Simulation summary

## Zn<sub>4</sub>SeS<sub>2</sub>Te (I-4)
PBEsol+D3(BJ)+U results
remark: doubtful: it includes the strain energy of another functional's geometry
formation energy referenced to the I-42m phases of Zn<sub>4</sub>Se<sub>3</sub>Te and Zn<sub>4</sub>S<sub>3</sub>Te: -2.374 meV/atom